Calculated properties

Crystal  Case  Method  Remark  Bond dissociation energy at 0 K [eV]
the gas-phase dissociation Hf(OMe)4(thf) → Hf(OMe)3(thf) + OCH3  thf: tetrahydrofuran  ωB97M-V//ωB97X-D3(BJ)  not checked against measurements  5.11
gas-phase dissociation SiPhF2 → SiPhF + F  -  CCSD(T)//ωB97X-D3(BJ)  not checked against measurements  5.02
gas-phase dissociation GeMe3(NHMe) → GeMe2(NHMe) + CH3  -  CCSD(T)//ωB97X-D3(BJ)  not checked against measurements  3.35
gas-phase dissociation MgCp(iPr) → MgCp + iPr  -  PBE0-D3(BJ)//ωB97X-D3(BJ)  not checked against measurements  2.02